compound; theory; remark; relative stability of substitutional C (energy above the lowest-energy C state there) [eV]; E(C_i) − E(most stable C state there) [eV]
C diffusion in Ru (bulk); RPBE+D4; the same calculation in r2SCAN missed its lab check; 2.34; 0.00
C grain-boundary diffusion in the Σ = 11 (113)[1-10] symmetric tilt GB of FCC Ag; DFT (r2SCAN); this method missed its lab check; 0.69; 0.00